Simulation summary

Crystal & Space group & Theory & Result \\
\hline
LiCa2Pd3 & R-3m & r2SCAN & density 6.04 g/cm^3; E_compound − E_competing phases -10 meV per atom; E_coh per atom 3.65 eV atom⁻¹; Fermi-level density of states 0.38 per eV per atom \\
Ba2CaO3 & No. 164 & r2SCAN & hole polaron level depth (ε_pol − E_VBM) 1.33 eV; self-trapping energy E_ST of a hole 0.50 eV; depth of the self-trapped hole level on O 1.33 eV \\